Computed values

## CuF4Sr (I4/mcm), neutral vacant Sr site, supercell of 24 atoms
HLE17 results
total spin magnetic moment of the cell: 2 μ_B
maximum site-projected spin moment: 0.447 μ_B

## Al2SbBi (I-42d), (110) surface, 17.7 Å film
PBEsol results
electron affinity: 4.12 eV

## CHf3N3Zr3 (P1), neutral vacant Hf site (site 3 of 3), supercell of 30 atoms
HSE12s results
average DOS within approximately ±0.4 eV of the Fermi level: 0.352 states/eV per atom

## Pt3RuY4 (110) (P4/mmm), 7.3 Å slab
HSE06 results
computed energy band gap: 0.00 eV

## AgCuF6K2 (I4/mmm), neutral vacant F site, supercell of 30 atoms
r²SCAN+D3(BJ) results
average DOS within approximately ±0.4 eV of the Fermi level: 0.313 states/eV per atom

## double perovskite CoLa2O6Pt (010), 5.8 Å slab
PBEsol results
avg. NN distance rNN: 1.988 Å
extent of the slab's atomic coordinates along the surface normal: 4.836 Å
shortest interatomic distance d_min: 1.752 Å

## LaPdGaAl (R3m)
PBEsol results
E_f: -0.72 eV per atom

## TaVAl6 (P4/mmm), Hf substituting for Ta, 1 in 4
r2SCAN results
a: 3.802 Å
c: 8.411 Å
average nearest-neighbor distance at the 12-coordinate dopant site: 2.830 Å
ΔV/V (per-atom volumes): 1.061 %

## Ca5Sc3 (Cmmm)
PBEsol results
Debye temperature from elastic wave velocities: 191.4 K

## Ag4Ca5Zn, thin film exposing the (101) face, approx. thickness: 7 Å, orientation: {510} (parent cubic basis), substitution: Li for outermost Ag
N12 results
remark: doubtful: the run may have ended in a false, metastable or unconverged electronic or spin state
E_vac − EF: 2.70 eV

## L12 trinickel silicide, As substituting for Ni, 1-in-24 replacement
OFR2 results
remark: doubtful: it includes the strain energy of another functional's geometry
ΔE_sub: 1.96 eV

## Hf4NiSn (P4/mcc), (101) surface, 6.3 Å film
r²SCAN+rVV10 results
γ_surf: 1.93 J m-2

## LaSF (lanthanum fluoride sulfide) (P4/nmm), P substituting for S, 1-in-8 replacement
r2SCAN results
total spin magnetic moment of the cell: 1 μ_B
maximum site-projected spin moment: 0.625 μ_B

## Cu4NbRh (F-43m), Mo substituting for Nb, 1-in-4 replacement
PBEsol results
ΔE_sub: 1.39 eV

## F3Nb2O2 (001) (C2/c), 8.1 Å slab
HSE06 results
remark: doubtful: it includes the strain energy of another functional's geometry
γ_surf: 0.99 J m-2

## Ti4CuBi2 (I4/mcm), (101) surface, 4.4 Å film
LDA results
average DOS within approximately ±0.2 eV of the Fermi level: 1.602 states/eV per atom